Simulation summary

With SOGGA, we obtain for Rh substituting for Co in CoPt3 (Pm-3m) (1 in 8) a D(E) averaged from about 0.4 eV below to about 0.4 eV above EF of 1.384 states/eV per atom, an electron spin polarization in an energy window around EF of -39.60 % and a largest atomic spin magnetic moment of 2.025 μ_B.

With HSE06 hybrid DFT, we obtain for a neutral Hf vacancy in Hf2ZrNi4Si4 (C2/m) (33-atom cell) a D(E) averaged from about 0.4 eV below to about 0.4 eV above EF of 0.334 states/eV per atom.

With DFT (PBEsol), we obtain for ThIr2Ge2 (Cmme) a D(E) averaged from about 0.4 eV below to about 0.4 eV above EF of 0.509 states/eV per atom.

With HSE06 hybrid DFT, we obtain for a neutral Ti vacancy (site 4 of 4) in Ti3Te5 (P-1) (32-atom cell) a D(E) averaged from about 0.4 eV below to about 0.4 eV above EF of 0.393 states/eV per atom.

Calculations on a Mo-on-vanadium substitution in VRuRhZn (F-43m) (1 in 8) with DFT-LDA yield a D(E) averaged from about 0.4 eV below to about 0.4 eV above EF of 0.687 states/eV per atom.

With AM05, we obtain for an O-on-N substitution (next to 6 Ta) in Ta2Nb2CN3 (P-3m1) (8.33% O) a D(E) averaged from about 0.4 eV below to about 0.4 eV above EF of 0.348 states/eV per atom.

With r2SCAN meta-GGA, we obtain for Ta3Pt (Pm-3n) a D(E) averaged from about 0.4 eV below to about 0.4 eV above EF of 0.954 states/eV per atom.

Calculations on a neutral Li vacancy in LiLaGe2 (Pnma) (32-atom cell) with HSE06 hybrid DFT yield a D(E) averaged from about 0.4 eV below to about 0.4 eV above EF of 0.210 states/eV per atom.